Calculated properties

compound; functional; remark; thermochemical threshold at 0 K [eV]
the gas-phase dissociative ionization e⁻ + HfF2(NH3) → HfF(NH3)⁺ + F + 2 e⁻; r2SCAN-D4//ωB97X-D3(BJ); "not checked against measurements; the spin-orbit correction may lower a closed shell slightly too much"; 12.64